Crystal & Space group & Functional & Theoretical bandgap [eV] \\
\hline
CsInSn2Te6 & P1 & DFT-PBEsol & 0.81 \\